formula; system; method; remark; result
rock-salt AlN co-doped with 4.17 at.% Mg and 2.08 at.% V (cation basis); stress-free, Al₄₅Mg₂VN₄₈ SQS supercell, one configuration; r2SCAN+rVV10; -; "mean Bader charge on Al atoms 2.54 e; mean Bader charge on V atoms 2.08 e; mean Bader charge on Mg atoms 1.71 e; mean Bader charge on N atoms -2.50 e"
t-phase ZrO₂ (P42/nmc) with 18.8% Al (cation-site basis) and 4.69% compensating O vacancies (O-site basis); stress-free, Zr₂₆Al₆O₆₁ SQS supercell, one configuration; r2SCAN+rVV10; the tetragonal cell is distorted, and is tetragonal only on average; "mean Bader charge on Al atoms 2.59 e; mean Bader charge on Zr atoms 2.68 e; mean Bader charge on O atoms -1.40 e"
layered hexagonal (held flat) Al0.67Sc0.33N with Mg on 2.08% of the cation sites and O on 2.08% of the anion sites; stress-free, one quasi-random Al31Sc16MgN47O cell; r2SCAN+rVV10; -; "mean Bader charge on Al atoms 2.51 e; mean Bader charge on Sc atoms 1.88 e; mean Bader charge on Mg atoms 1.71 e; mean Bader charge on N atoms -2.30 e; mean Bader charge on O atoms -1.67 e"
polar orthorhombic (Pca21) ZrO₂ with Al on 6.25% of the cation sites and compensating vacancies on 1.56% of the O sites; lattice-matched to the polar phase's (001) plane under -3% biaxial strain, own minimum-energy orientation, cation disorder from a single Zr₃₀Al₂O₆₃ SQS; r2SCAN+rVV10; -; "mean Bader charge on Al atoms 2.59 e; mean Bader charge on Zr atoms 2.68 e; mean Bader charge on O atoms -1.36 e"
rs-AlN with 16.7 cation% In; stress-free, Al₄₀In₈N₄₈ SQS supercell, one configuration; r2SCAN+rVV10; -; "mean Bader charge on Al atoms 2.53 e; mean Bader charge on In atoms 1.74 e; mean Bader charge on N atoms -2.40 e"
wurtzite AlN alloyed with Zn and Ge at 4.17% and 4.17% of the cation sites, respectively; stress-free, Al₄₄Zn₂Ge₂N₄₈ SQS supercell, one configuration; r2SCAN+rVV10; -; "mean Bader charge on Al atoms 2.50 e; mean Bader charge on Zn atoms 1.09 e; mean Bader charge on Ge atoms 2.07 e; mean Bader charge on N atoms -2.42 e"
polar orthorhombic (Pca21) HfO₂ with Al on 6.25% of the cation sites and compensating vacancies on 1.56% of the O sites; (001) film, equibiaxial strain -2%, one SQS realization, cell contents Hf₃₀Al₂O₆₃; r2SCAN+rVV10; -; "mean Bader charge on Al atoms 2.60 e; mean Bader charge on Hf atoms 2.72 e; mean Bader charge on O atoms -1.38 e"
wurtzite Al₀.₆₇Sc₀.₃₃N alloyed with Ca and Hf at 8.33% and 8.33% of the cation sites, respectively; stress-free, Al₂₄Sc₁₆Hf₄Ca₄N₄₈ SQS supercell, one configuration; r2SCAN+rVV10; -; "mean Bader charge on Al atoms 2.49 e; mean Bader charge on Sc atoms 1.88 e; mean Bader charge on Hf atoms 2.32 e; mean Bader charge on Ca atoms 1.43 e; mean Bader charge on N atoms -2.18 e"